Computed values

crystal; symmetry; case; theory; remark; result
Ca1 Pt2 Y1; -; slab model of the (110) surface, ≈10-Å-thick layer, indices in the ordered crystal's lattice basis; DFT-HSE06; -; calculated electronic band gap 0.00 eV
Hf4SbAs2P; P-6m2; In substituting for Sb, 1 in 4; mBEEF; -; average DOS within approximately ±0.4 eV of the Fermi level 0.356 states/eV per atom
Ag1 Al3 Y2 Zn4; C222; cadmium dopant on a zinc site (site 2 of 3), 1-in-12 replacement; DFT-r2SCAN; -; "unit-cell parameter a 5.887 Å; b 5.910 Å; unit cell dimension c 10.82 Å; mean dopant-site bond length (CN = 4) 2.638 Å; relative change in mean atomic volume 1.374 %"
Ba2In3Bi2; -; (100) film, about 12 Å thick (on the ordered crystal's own axes), with As for the outermost Bi; DFT-HSE06; -; calculated electronic band gap 0.00 eV
Ca1 S2 Sc1; R-3m; -; HISS; -; average DOS within approximately ±0.4 eV of the Fermi level 0.333 states/eV per atom
Hf1 Se3 Tl2; P2_1/m; (010) slab, film 4.0 angstroms in thickness; BLYP; -; electron affinity 3.34 eV
NaFeGe2O6; C2/c; (001) surface, 10.5 Å film; MS1; not the ground state; largest local magnetic moment (spin contribution) 4.142 μB
Ba3 Ni1 S4; R-3c; -; SCAN+rVV10; -; largest local magnetic moment (spin contribution) 1.141 μB
PdAl; P213; (110) surface, 10.3 Å film; DFT-r2SCAN; -; surface formation energy 1.85 J/m2
As1 In3 N2; P3m1; phosphorus dopant on a nitrogen site (site 1 of 2), 1-in-8 replacement; DFT-r2SCAN; -; average DOS within approximately ±0.4 eV of the Fermi level 0.122 states/eV per atom
Al2 Ga1 N5 Sc2; R3m; mercury dopant on an aluminum site (site 2 of 2), 1-in-8 replacement; DFT-PBEsol; doubtful; ΔE_sub 7.41 eV
LaIr2SnSb; P4/nmm; (100) surface, 4.4 Å film; DFT-r2SCAN; -; surface formation energy 0.88 J/m2